Within the study of adsorption in HSE06+D4 (starting from r2SCAN+rVV10's structures), BaCu<sub>2</sub>Zn<sub>3</sub>(11-21) surface (P6/mmm) is found to have a ΔE_H* (HSE06+D4) of -0.34 eV. Within r2SCAN meta-GGA, the (31-3) surface of Ga3AlN4 (Cm) is found to have a γ<sub>surf</sub> of 2.1 J m-2. Ag<sub>4</sub>Cd<sub>3</sub>Zn (P4/mmm) was studied in r2SCAN meta-GGA, where its atomic volume equals 18 Å^3/atom. In the lab, AlN (F-43m) shows a band gap of 5.34 eV (zincblende). aluminium nitride (AlN) (F-43m) was studied in QSGW, where its theoretical band-gap energy equals 6.4 eV. Within DFT (PBEsol), CoPd<sub>3</sub>Si<sub>8</sub>(100) surface (Pm-3m) (NM calculation) is found to have a γ<sub>surf</sub> of 1.2 J m-2. In2O3 (Pbcn) was studied in the study of doping limits (r2SCAN, against HSE06's band edges), where its CBM energy minus n-type Fermi-level pinning energy equals -2.15 eV, its p-type doping limit above the VBM equals 1.22 eV and its min(n-type doping limit below CBM, p-type doping limit above VBM) equals -2.15 eV. The Ir<sub>Mg</sub> defect in Mg<sub>4</sub>Se<sub>3</sub>S (R3m) was studied in the study of a defect in HSE06 (with r2SCAN+rVV10's lattice and size correction), where its E<sub>C</sub> − E<sub>D</sub> (HSE06) equals 2.46 eV, its E<sub>A</sub> − E<sub>VBM</sub> of the defect (HSE06) equals 3.00 eV and its min(E<sub>T</sub> − E<sub>V</sub>, E<sub>C</sub> − E<sub>T</sub>) for the deepest defect level in HSE06 equals 1.23 eV. The (010) surface of NiIrO4 (Cmmm) was studied in r2SCAN meta-GGA, where its E<sub>vac</sub> − E<sub>F</sub> equals 6.8 eV.